{"formula": "InGaZnO4 (amorphous, low density, 4.75 g/cm³)", "case": "O atom (bonded to 2 In and 1 Ga at 1.85 to 2.14 Å), quenched structure 5, no defects", "xc": "r2SCAN with semicore states", "remark": "such values missed their lab check; a learned potential made the glass", "C_Q(¹⁷O) [MHz]": 3.29}